HSE06 predicts that substitutional Co on the Se site in freestanding 2H-WSe2 monolayer (remark: such sites, shapes and spins missed their lab check) has a separation between the Co atom and its closest neighbour, W, for q = -1 of 2.50 Å and a Bader charge on Co (q = -1) of 0.17 e.